r²SCAN+rVV10 predicts that Si(100)-(2×1) with one Cl on each dimer atom and adsorbed SiH3 (associative (non-dissociative) adsorption at 0.85 nm⁻²) (remark: a self-trapped state could be lower; the gap nearly closes, so it's sensitive to the cell and method; at best metastable, as a reacted form is lower in r2SCAN+rVV10) has a shortest bond from adsorbate Si to surface Cl of 2.36 Å and a largest change in Si-H bond length on adsorption of -0.014 Å.